Ba2CaTe3 [P-3m1] | r²SCAN | calculated band gap 1.88 eV
SnPt2STe4Se [Cm], +4.5% shear, axes [001] and [010] | r2SCAN+D3(BJ) | calculated band gap 0.00 eV
Co2NiAl4 [R-3m] | WC | calculated band gap 0.00 eV
BaMgCu [P4/nmm], under biaxial strain of -1% in the (001) plane | r²SCAN | calculated band gap 0.00 eV
GdZrSb [I4/mmm], pressurized to 4 GPa | LDA (VWN) | calculated band gap 0.00 eV
In2Ga2SbTe3 [Imm2] | LDA | calculated band gap 0.00 eV
Rb3Cs3Cd6AsP5 [P31m], -1.5% uniaxial strain along [1-100] | PBEsol (remark: doubtful: the gap is so narrow that the bands may be crossed or inverted) | calculated band gap 0.14 eV
Ti4Co3IrSb4 [P-43m] | RS-DDH | calculated band gap 0.98 eV